DFT results

m-phase HfO2 (P21/c) with a titanium content of 6.25% of all cations (clamped to the polar phase's (001) plane at -3% biaxial strain, in its own lowest orientation, one quasi-random Hf30Ti2O64 cell) was studied in PBEsol (remark: not checked against measurements), where its shortest edge of the pseudocubic cell equals 4.849 Å, its middle edge of the pseudocubic cell equals 5.062 Å and its longest edge of the pseudocubic cell equals 5.377 Å.
O atoms randomly occupying interstitial sites in AlNi (Pm-3m) (6.1 per 100 lattice sites) was studied in r2SCAN on PBEsol geometries (remark: not fully relaxed), where its density of states at the Fermi level equals 0.37 states/(eV atom).
Within CCSD(T)//ωB97X-D3(BJ), the gas-phase dissociative electron attachment e⁻ + CClBr2I → CClBr2⁻ + I (remark: not checked against measurements) is found to have a thermochemical threshold energy at 0 K of -0.65 eV.
The reaction O-H* + HfCp2Cl2 → O-Hf(C5H5)Cl2* + CpH (HfCp2Cl2 = dichlorobis(cyclopentadienyl)hafnium) on methylated amorphous SiO2 with 2.8 × 10¹⁴ Si-CH3/cm² and 1.4 × 10¹⁴ OH/cm² (SiOCH model) (1.45 nm² cell) was studied in rev-vdW-DF2//r2SCAN+rVV10 (remark: r2SCAN+rVV10 missed its lab check on barriers; a lower path may exist; one patch of a glass that a learned potential made; the slab may have a lower form), where its activation barrier (from the adsorbed state) equals 1.20 eV and its transition-state energy (relative to the separated reactants) equals 0.39 eV.
Within ωB97M-V//ωB97X-D3(BJ), gaseous HfF3Cl (name: chlorotrifluorohafnium) is found to have a Cl 3p share of the orbital emptied by vertical ionization of 91 %, a Hf 5d share of the orbital emptied by vertical ionization of 4 % and a root-mean-square radius of the orbital emptied by vertical ionization of 1.3 Å.
the reaction Ru(CH2CHCHCH2)(PhEt)* → Ru(CH2CHCHCH2)* + PhEt* on Ru(0001) precovered with 7.5 NH per nm² (1.59 nm² cell, PhEt: ethylbenzene) was studied in rev-vdW-DF2 (remark: this method missed its lab check on clean surfaces' barriers; the saddle is mainly another motion than the bond's breaking), where its activation barrier from the adsorbed reactant equals 0.46 eV, its energy of the transition state relative to the gas-phase reactant equals -0.63 eV and its energy of the transition state less that on the clean surface, both relative to the gas equals 2.64 eV.
Within PBE0-D3(BJ), the gas-phase reaction MoCl5(NEt2) → MoCl5 + NEt2 is found to have a Mo-N distance to the leaving ligand in the reactant of 1.928 Å, a total Wiberg-Mayer bond order to the leaving ligand of 1.15, a relaxed force constant of the bond that breaks of 325 N/m, a Bader charge on the leaving ligand in the reactant of -0.03 e and an electronic dissociation energy to unrelaxed fragments of 264 kJ/mol.
Within r2SCAN ΔSCF, the Mo_Al defect in corundum (Al2O3) (charge +3, atom: Mo with 6 O at 1.83 to 1.99 Å, part of the defect) (remark: such values missed their lab check, which had only other elements; less sure, as charge may have moved towards the hole) is found to have a core-level Mo 3d binding-energy shift (relative to interstitial Mo at charge 0) of 10.11 eV and a final-state (screening) part of the Mo 3d shift (relative to interstitial Mo at charge 0) of -0.90 eV.